Calculated properties

the gas-phase protolysis Pt(MeCp)(CH3)Cl2 + HCl → Pt(MeCp)Cl3 + CH4 by transition-state theory with Eckart tunneling on PW6B95-D3(BJ)//ωB97X-D3(BJ) (remark: the same calculation in ωB97M-V missed its lab check on rates) → decadic logarithm of the reaction rate constant in cm³ per molecule per second at 100 °C in the high-pressure limit -35.8, decadic logarithm of the reaction rate constant in cm³ per molecule per second at 200 °C in the high-pressure limit -31.1, decadic logarithm of the reaction rate constant in cm³ per molecule per second at 300 °C in the high-pressure limit -28.0, decadic logarithm of the reaction rate constant in cm³ per molecule per second at 400 °C in the high-pressure limit -25.8
protolysis reaction Ta(CH3)3Cl2(g) + CH3C(O)OH(g) → Ta(CH3C(O)O)(CH3)3Cl(g) + HCl(g) by transition-state theory with Eckart tunneling on ωB97M-V//ωB97X-D3(BJ) (remark: this method missed its lab check on rates) → decadic logarithm of the reaction rate constant in cm³ per molecule per second at 100 °C in the high-pressure limit -14.9, decadic logarithm of the reaction rate constant in cm³ per molecule per second at 200 °C in the high-pressure limit -15.0, decadic logarithm of the reaction rate constant in cm³ per molecule per second at 300 °C in the high-pressure limit -15.0, decadic logarithm of the reaction rate constant in cm³ per molecule per second at 400 °C in the high-pressure limit -14.9
the gas-phase protolysis MoCl4 + H2O2 → Mo(OOH)Cl3 + HCl by transition-state theory with Eckart tunneling on PBE0-D3(BJ)//ωB97X-D3(BJ) (remark: the same calculation in ωB97M-V missed its lab check on rates) → decadic logarithm of the reaction rate constant in cm³ per molecule per second at 100 °C in the high-pressure limit -15.1, decadic logarithm of the reaction rate constant in cm³ per molecule per second at 200 °C in the high-pressure limit -14.8, decadic logarithm of the reaction rate constant in cm³ per molecule per second at 300 °C in the high-pressure limit -14.6, decadic logarithm of the reaction rate constant in cm³ per molecule per second at 400 °C in the high-pressure limit -14.5
ligand redistribution Al(CH3)2Cl(g) + TiCl4(g) → Al(CH3)Cl2(g) + Ti(CH3)Cl3(g) by transition-state theory with Eckart tunneling on CCSD(T)//ωB97X-D3(BJ) (remark: not checked against measurements; part of the path wasn't followed, so the barrier may be higher; overstated, as the saddle lies below the reactants; its basis overbinds saddles with such heavy atoms, so the barrier is probably too low) → decadic logarithm of the reaction rate constant in cm³ per molecule per second at 100 °C in the high-pressure limit -15.4, decadic logarithm of the reaction rate constant in cm³ per molecule per second at 200 °C in the high-pressure limit -15.3, decadic logarithm of the reaction rate constant in cm³ per molecule per second at 300 °C in the high-pressure limit -15.1, decadic logarithm of the reaction rate constant in cm³ per molecule per second at 400 °C in the high-pressure limit -15.0
gas-phase ligand exchange Ir(EtCp)(CO)2 + Al(CH3)3 → Ir(CH3)(CO)2 + Al(EtCp)(CH3)2 by transition-state theory with Eckart tunneling on PBE0-D3(BJ)//ωB97X-D3(BJ) (remark: not checked against measurements) → decadic logarithm of the reaction rate constant in cm³ per molecule per second at 100 °C in the high-pressure limit -31.9, decadic logarithm of the reaction rate constant in cm³ per molecule per second at 200 °C in the high-pressure limit -27.7, decadic logarithm of the reaction rate constant in cm³ per molecule per second at 300 °C in the high-pressure limit -25.6, decadic logarithm of the reaction rate constant in cm³ per molecule per second at 400 °C in the high-pressure limit -24.1
Ti(NH2)2Cl2 + NH3 → Ti(NH2)3Cl + HCl (gas-phase protonolysis) by transition-state theory with Eckart tunneling on r2SCAN-D4//ωB97X-D3(BJ) (remark: the same calculation in ωB97M-V missed its lab check on rates) → decadic logarithm of the reaction rate constant in cm³ per molecule per second at 100 °C in the high-pressure limit -21.7, decadic logarithm of the reaction rate constant in cm³ per molecule per second at 200 °C in the high-pressure limit -19.5, decadic logarithm of the reaction rate constant in cm³ per molecule per second at 300 °C in the high-pressure limit -18.4, decadic logarithm of the reaction rate constant in cm³ per molecule per second at 400 °C in the high-pressure limit -17.6
the gas-phase oxidative addition Rh(hfac)(CO) + H2O → RhH(hfac)(OH)(CO), hfac: hexafluoroacetylacetonate by transition-state theory with Eckart tunneling on ωB97M-V//ωB97X-D3(BJ) (remark: this method missed its lab check on rates; may be far slower at low pressure) → decadic logarithm of the reaction rate constant in cm³ per molecule per second at 100 °C in the high-pressure limit -16.7, decadic logarithm of the reaction rate constant in cm³ per molecule per second at 200 °C in the high-pressure limit -16.1, decadic logarithm of the reaction rate constant in cm³ per molecule per second at 300 °C in the high-pressure limit -15.7, decadic logarithm of the reaction rate constant in cm³ per molecule per second at 400 °C in the high-pressure limit -15.3
gas-phase abstraction Co(Me-amd)2 + H → Co(CH3NC(CH3)NCH2)(Me-amd) + H2, Me-amd: N,N'-dimethylacetamidinate by transition-state theory with Eckart tunneling on r2SCAN-D4//ωB97X-D3(BJ) (remark: not checked against measurements; spin-contaminated; part of the path wasn't followed, so the barrier may be higher; overstated, as the saddle lies below the reactants) → decadic logarithm of the reaction rate constant in cm³ per molecule per second at 100 °C in the high-pressure limit -8.7, decadic logarithm of the reaction rate constant in cm³ per molecule per second at 200 °C in the high-pressure limit -8.6, decadic logarithm of the reaction rate constant in cm³ per molecule per second at 300 °C in the high-pressure limit -8.6, decadic logarithm of the reaction rate constant in cm³ per molecule per second at 400 °C in the high-pressure limit -8.5
gas-phase Si2H6 activation by IrH(CO)3 through oxidative addition to yield IrH(SiH3)2(CO)3 by transition-state theory with Eckart tunneling on PW6B95-D3(BJ)//ωB97X-D3(BJ) (remark: the same calculation in ωB97M-V missed its lab check on rates; may be far slower at low pressure) → decadic logarithm of the reaction rate constant in cm³ per molecule per second at 100 °C in the high-pressure limit -16.6, decadic logarithm of the reaction rate constant in cm³ per molecule per second at 200 °C in the high-pressure limit -16.2, decadic logarithm of the reaction rate constant in cm³ per molecule per second at 300 °C in the high-pressure limit -15.9, decadic logarithm of the reaction rate constant in cm³ per molecule per second at 400 °C in the high-pressure limit -15.7
SiH2I2 + CH3CH2OH → SiH2IOCH2CH3 + HI (gas-phase protonolysis) by transition-state theory with Eckart tunneling on r2SCAN-D4//ωB97X-D3(BJ) (remark: the same calculation in ωB97M-V missed its lab check on rates) → decadic logarithm of the reaction rate constant in cm³ per molecule per second at 100 °C in the high-pressure limit -17.5, decadic logarithm of the reaction rate constant in cm³ per molecule per second at 200 °C in the high-pressure limit -17.0, decadic logarithm of the reaction rate constant in cm³ per molecule per second at 300 °C in the high-pressure limit -16.6, decadic logarithm of the reaction rate constant in cm³ per molecule per second at 400 °C in the high-pressure limit -16.4
Si(CH3)4 + HBr → SiBr(CH3)3 + CH4 (gas-phase protonolysis) by transition-state theory with Eckart tunneling on ωB97M-V//ωB97X-D3(BJ) (remark: this method missed its lab check on rates) → decadic logarithm of the reaction rate constant in cm³ per molecule per second at 100 °C in the high-pressure limit -32.1, decadic logarithm of the reaction rate constant in cm³ per molecule per second at 200 °C in the high-pressure limit -28.0, decadic logarithm of the reaction rate constant in cm³ per molecule per second at 300 °C in the high-pressure limit -25.3, decadic logarithm of the reaction rate constant in cm³ per molecule per second at 400 °C in the high-pressure limit -23.4
WBr5 + CH3CH2OH → W(CH3CH2O)Br4 + HBr (gas-phase protonolysis) by transition-state theory with Eckart tunneling on PBE0-D3(BJ)//ωB97X-D3(BJ) (remark: the same calculation in ωB97M-V missed its lab check on rates; strong spin-orbit coupling is left out) → decadic logarithm of the reaction rate constant in cm³ per molecule per second at 100 °C in the high-pressure limit -14.0, decadic logarithm of the reaction rate constant in cm³ per molecule per second at 200 °C in the high-pressure limit -14.3, decadic logarithm of the reaction rate constant in cm³ per molecule per second at 300 °C in the high-pressure limit -14.4, decadic logarithm of the reaction rate constant in cm³ per molecule per second at 400 °C in the high-pressure limit -14.5
the gas-phase oxidative addition Pt(CH2CHCH2)2 + N2H4 → Pt(CH2CHCH2)2(NH2)2 by transition-state theory with Eckart tunneling on ωB97M-V//ωB97X-D3(BJ) (remark: this method missed its lab check on rates; spin-contaminated; may be far slower at low pressure) → decadic logarithm of the reaction rate constant in cm³ per molecule per second at 100 °C in the high-pressure limit -45.5, decadic logarithm of the reaction rate constant in cm³ per molecule per second at 200 °C in the high-pressure limit -38.8, decadic logarithm of the reaction rate constant in cm³ per molecule per second at 300 °C in the high-pressure limit -34.3, decadic logarithm of the reaction rate constant in cm³ per molecule per second at 400 °C in the high-pressure limit -31.2
abstraction by F in the gas phase, Al(CH3CH(CH3)O)(CH3)2 + F → Al(CH3C(CH3)O)(CH3)2 + HF by transition-state theory with Eckart tunneling on r2SCAN-D4//ωB97X-D3(BJ) (remark: in ωB97M-V at 300 °C it's limited by collisions, so only an upper bound; overstated, as the saddle lies below the reactants; the pair may be trapped as a complex) → decadic logarithm of the reaction rate constant in cm³ per molecule per second at 100 °C in the high-pressure limit -9.3, decadic logarithm of the reaction rate constant in cm³ per molecule per second at 200 °C in the high-pressure limit -9.2, decadic logarithm of the reaction rate constant in cm³ per molecule per second at 300 °C in the high-pressure limit -9.2, decadic logarithm of the reaction rate constant in cm³ per molecule per second at 400 °C in the high-pressure limit -9.1
gas-phase abstraction from Ta(CH3)3Cl2 by OH to form Ta(CH2)(CH3)2Cl2 and H2O by transition-state theory with Eckart tunneling on r2SCAN-D4//ωB97X-D3(BJ) (remark: not checked against measurements; overstated, as the saddle lies below the reactants; the pair may be trapped as a complex) → decadic logarithm of the reaction rate constant in cm³ per molecule per second at 100 °C in the high-pressure limit -9.3, decadic logarithm of the reaction rate constant in cm³ per molecule per second at 200 °C in the high-pressure limit -9.2, decadic logarithm of the reaction rate constant in cm³ per molecule per second at 300 °C in the high-pressure limit -9.2, decadic logarithm of the reaction rate constant in cm³ per molecule per second at 400 °C in the high-pressure limit -9.4
Sn(OH)Cl3 + H2O → Sn(OH)2Cl2 + HCl (gas-phase protonolysis) by transition-state theory with Eckart tunneling on CCSD(T)//ωB97X-D3(BJ) (remark: the same calculation in ωB97M-V missed its lab check on rates; its basis overbinds saddles with such heavy atoms, so the barrier is probably too low) → decadic logarithm of the reaction rate constant in cm³ per molecule per second at 100 °C in the high-pressure limit -21.7, decadic logarithm of the reaction rate constant in cm³ per molecule per second at 200 °C in the high-pressure limit -20.0, decadic logarithm of the reaction rate constant in cm³ per molecule per second at 300 °C in the high-pressure limit -18.9, decadic logarithm of the reaction rate constant in cm³ per molecule per second at 400 °C in the high-pressure limit -18.1
the gas-phase insertion WH2Cp2 + SiF2 → WH(SiHF2)Cp2 by transition-state theory with Eckart tunneling on PW6B95-D3(BJ)//ωB97X-D3(BJ) (remark: the same calculation in ωB97M-V missed its lab check on rates; may be far slower at low pressure) → decadic logarithm of the reaction rate constant in cm³ per molecule per second at 100 °C in the high-pressure limit -26.2, decadic logarithm of the reaction rate constant in cm³ per molecule per second at 200 °C in the high-pressure limit -23.8, decadic logarithm of the reaction rate constant in cm³ per molecule per second at 300 °C in the high-pressure limit -22.2, decadic logarithm of the reaction rate constant in cm³ per molecule per second at 400 °C in the high-pressure limit -21.1
gas-phase reaction MoOCl4 + SiCl(OSiH3)3 → Mo(OSi(OSiH3)3)Cl5, second reactant: a molecular model of a chloride; surface modeled: silica by transition-state theory with Eckart tunneling on ωB97M-V//ωB97X-D3(BJ) (remark: not checked against measurements) → decadic logarithm of the reaction rate constant in cm³ per molecule per second at 100 °C in the high-pressure limit -34.6, decadic logarithm of the reaction rate constant in cm³ per molecule per second at 200 °C in the high-pressure limit -30.9, decadic logarithm of the reaction rate constant in cm³ per molecule per second at 300 °C in the high-pressure limit -28.4, decadic logarithm of the reaction rate constant in cm³ per molecule per second at 400 °C in the high-pressure limit -26.6
gas-phase abstraction from W(CH3)6 by OH to form W(CH2)(CH3)5 and H2O by transition-state theory with Eckart tunneling on PBE0-D3(BJ)//ωB97X-D3(BJ) (remark: not checked against measurements; overstated, as the saddle lies below the reactants) → decadic logarithm of the reaction rate constant in cm³ per molecule per second at 100 °C in the high-pressure limit -10.5, decadic logarithm of the reaction rate constant in cm³ per molecule per second at 200 °C in the high-pressure limit -10.9, decadic logarithm of the reaction rate constant in cm³ per molecule per second at 300 °C in the high-pressure limit -11.2, decadic logarithm of the reaction rate constant in cm³ per molecule per second at 400 °C in the high-pressure limit -11.3
the gas-phase abstraction Rh(EtCp)(chd) + H → Rh(cyclo[CH2CHCHCHCHCH])(EtCp) + H2, chd: 1,3-cyclohexadiene by transition-state theory with Eckart tunneling on PW6B95-D3(BJ)//ωB97X-D3(BJ) (remark: not checked against measurements) → decadic logarithm of the reaction rate constant in cm³ per molecule per second at 100 °C in the high-pressure limit -11.3, decadic logarithm of the reaction rate constant in cm³ per molecule per second at 200 °C in the high-pressure limit -11.1, decadic logarithm of the reaction rate constant in cm³ per molecule per second at 300 °C in the high-pressure limit -11.0, decadic logarithm of the reaction rate constant in cm³ per molecule per second at 400 °C in the high-pressure limit -10.9
protolysis reaction PtF6(g) + (CH3)2NNH2(g) → Pt(CH3N(CH3)NH)F5(g) + HF(g) by transition-state theory with Eckart tunneling on ωB97M-V//ωB97X-D3(BJ) (remark: this method missed its lab check on rates; in ωB97M-V at 300 °C it's limited by collisions, so only an upper bound; one step's saddle wasn't found in DFT; needs a change of spin, so may be far slower; overstated, as the saddle lies below the reactants; a path in another spin may be far faster; strong spin-orbit coupling is left out) → singlet-channel log₁₀[k∞(100 °C)/(cm³ molecule⁻¹ s⁻¹)] -9.5, singlet-channel log₁₀[k∞(200 °C)/(cm³ molecule⁻¹ s⁻¹)] -9.5, singlet-channel log₁₀[k∞(300 °C)/(cm³ molecule⁻¹ s⁻¹)] -9.4, singlet-channel log₁₀[k∞(400 °C)/(cm³ molecule⁻¹ s⁻¹)] -9.4
Nb(CH3)3Cl2 + N2H4 → Nb(NH2NH)(CH3)3Cl + HCl (gas-phase protonolysis) by transition-state theory with Eckart tunneling on ωB97M-V//ωB97X-D3(BJ) (remark: this method missed its lab check on rates; a lower saddle may exist; a far lower saddle may exist; another path may be far faster) → decadic logarithm of the reaction rate constant in cm³ per molecule per second at 100 °C in the high-pressure limit -19.5, decadic logarithm of the reaction rate constant in cm³ per molecule per second at 200 °C in the high-pressure limit -18.5, decadic logarithm of the reaction rate constant in cm³ per molecule per second at 300 °C in the high-pressure limit -17.8, decadic logarithm of the reaction rate constant in cm³ per molecule per second at 400 °C in the high-pressure limit -17.2
protolysis reaction Sn(CH3)4(g) + CH3C(O)OH(g) → Sn(CH3C(O)O)(CH3)3(g) + CH4(g) by transition-state theory with Eckart tunneling on ωB97M-V//ωB97X-D3(BJ) (remark: this method missed its lab check on rates) → decadic logarithm of the reaction rate constant in cm³ per molecule per second at 100 °C in the high-pressure limit -28.7, decadic logarithm of the reaction rate constant in cm³ per molecule per second at 200 °C in the high-pressure limit -25.7, decadic logarithm of the reaction rate constant in cm³ per molecule per second at 300 °C in the high-pressure limit -23.8, decadic logarithm of the reaction rate constant in cm³ per molecule per second at 400 °C in the high-pressure limit -22.3
the gas-phase protolysis TaCp(CO)4 + HCOOH → Ta(HCOO)(CO)4 + CpH by transition-state theory with Eckart tunneling on PW6B95-D3(BJ)//ωB97X-D3(BJ) (remark: the same calculation in ωB97M-V missed its lab check on rates) → decadic logarithm of the reaction rate constant in cm³ per molecule per second at 100 °C in the high-pressure limit -35.9, decadic logarithm of the reaction rate constant in cm³ per molecule per second at 200 °C in the high-pressure limit -31.6, decadic logarithm of the reaction rate constant in cm³ per molecule per second at 300 °C in the high-pressure limit -28.7, decadic logarithm of the reaction rate constant in cm³ per molecule per second at 400 °C in the high-pressure limit -26.7
Sn(CH3)I3 + HI → SnI4 + CH4 (gas-phase protonolysis) by transition-state theory with Eckart tunneling on CCSD(T)//ωB97X-D3(BJ) (remark: the same calculation in ωB97M-V missed its lab check on rates; its basis overbinds saddles with such heavy atoms, so the barrier is probably too low) → decadic logarithm of the reaction rate constant in cm³ per molecule per second at 100 °C in the high-pressure limit -34.1, decadic logarithm of the reaction rate constant in cm³ per molecule per second at 200 °C in the high-pressure limit -30.0, decadic logarithm of the reaction rate constant in cm³ per molecule per second at 300 °C in the high-pressure limit -27.2, decadic logarithm of the reaction rate constant in cm³ per molecule per second at 400 °C in the high-pressure limit -25.2
gas-phase abstraction Ru(cod)(CO)3 + OH → Ru(cyclo[CH2CH2CHCHCH2CHCHCH])(CO)3 + H2O, cod: 1,5-cyclooctadiene by transition-state theory with Eckart tunneling on PW6B95-D3(BJ)//ωB97X-D3(BJ) (remark: not checked against measurements; overstated, as the saddle lies below the reactants) → decadic logarithm of the reaction rate constant in cm³ per molecule per second at 100 °C in the high-pressure limit -9.5, decadic logarithm of the reaction rate constant in cm³ per molecule per second at 200 °C in the high-pressure limit -9.9, decadic logarithm of the reaction rate constant in cm³ per molecule per second at 300 °C in the high-pressure limit -10.4, decadic logarithm of the reaction rate constant in cm³ per molecule per second at 400 °C in the high-pressure limit -10.6